Within r2SCAN+rVV10, SiH3(NMe2) adsorbed on bare 4H-SiC(11-20) (adsorbed as the whole molecule, 0.93 per square nanometre) (remark: at best metastable, as a reacted form is lower in r2SCAN+rVV10) is found to have a shortest bond length between an N atom of the adsorbate and an Si atom of the surface of 1.99 Å, a largest change in Si-N bond length on adsorption of 0.109 Å, a largest change in C-N bond length on adsorption of 0.059 Å and a largest change in Si-H bond length on adsorption of 0.026 Å.